Formula  Symmetry  Case  Functional  net magnetization [Bohr magnetons per atom]
PbMnWO6  P312  spiral magnetic structure, 90° turn angle  HSE06 hybrid DFT  0.00